Simulation summary

r2SCAN gives Chevrel-phase PuMo6Se8 a maximum local spin magnetic moment μ_spin within a sphere of 4.93 μ_B.

r2SCAN+U predicts that MnAl2WO8 (space group Cmmm) has an electron effective mass along [001] of 0.55 m₀, an effective electron mass in the a direction of 0.88 m₀ and an effective electron mass in the b direction of 4.0 m₀.

r2SCAN predicts that BaPd2Zn (space group R-3m) has a barium 5p occupation number per atom of 6.0, an occupied Ba 5p band centre relative to E_F of -13.73 eV, a palladium 4d occupation number per atom of 9.6, an occupied Pd 4d band centre relative to E_F of -2.75 eV, a zinc 3d occupation number per atom of 10 and an occupied Zn 3d band centre relative to E_F of -7.14 eV.

r2SCAN predicts that ScMnP (space group P-62m) has a volume magnetization μ_0M of 0.73 T and a Fermi-level spin polarization of -64 %.

r2SCAN+rVV10 predicts that Cs2TcI2Br4 (space group I4/mmm) has an electric field gradient V_zz at Br of 31.6 ×10²¹ V/m², a η_Q(Br) of 0.03, an absolute value of eQV_zz/h at the bromine nucleus of 236 MHz and a highest ν_NQR(Br) of 118 MHz.

r2SCAN+U+rVV10 predicts that MnGe2Cl6 (space group C2/m) has a mean Bader effective charge Q_B of Mn of 1.45 e, a mean Bader effective charge Q_B of Ge of 1.18 e and a mean Bader effective charge Q_B of Cl of -0.63 e.

r2SCAN gives La2Ni3PtGe4 (space group P-4m2) a DOS at the Fermi level of 0.54 per eV per atom.

r2SCAN+rVV10 predicts that Tl2Cu(SeO3)2 (space group C2/m) has a m_h* along b of 2.5 m₀ and a hole mass 11° off the ab-plane normal of 3.4 m₀.

r2SCAN+rVV10 gives BaCe4S8 (space group C2/m) a N_5d(E_F) of Ba in states/(eV·Ba atom) of 0.016, a N_5d(E_F) of Ce in states/(eV·Ce atom) of 0.011, a N_4f(E_F) of Ce in states/(eV·Ce atom) of 5.08 and a N_3p(E_F) of S in states/(eV·S atom) of 0.011.

r2SCAN gives Ti5Rh4Ga (space group P4/mmm) a N_3d(E_F) of Ti in states/(eV·Ti atom) of 1.33, a N_4d(E_F) of Rh in states/(eV·Rh atom) of 0.67, a N_4s(E_F) of Ga in states/(eV·Ga atom) of 0.039 and a N_4p(E_F) of Ga in states/(eV·Ga atom) of 0.12.

r2SCAN gives Sc4Ni7Ge6 (space group Im-3m) a bulk modulus B of 138 GPa.

r2SCAN predicts that Ba2LaNbO6 (space group C2/m) has an effective mass of electrons of 0.87 m₀.

r2SCAN gives Sr2Mn2O4Te (space group Pnma) a shear modulus of 36.7 GPa, an E of 94.0 GPa, a Poisson's ratio of 0.28, a crystallographic density D_x of 4.97 g/cm³, a bulk modulus of elasticity of 71.9 GPa and a Ranganathan–Ostoja-Starzewski anisotropy index of 0.30.

r2SCAN predicts that SiPN3 (space group P21) has an effective hole mass along the ab-plane normal of 1.0 m₀, a m_h* along b of 2.4 m₀ and a m_h* (∥ a) of 5.1 m₀.

r2SCAN gives ZrCo2P2 (space group I4/mmm) a heat of formation of -0.92 eV/atom.

r2SCAN gives Ti8C3ON4 (space group R-3m) a heat of formation of -1.73 eV/atom.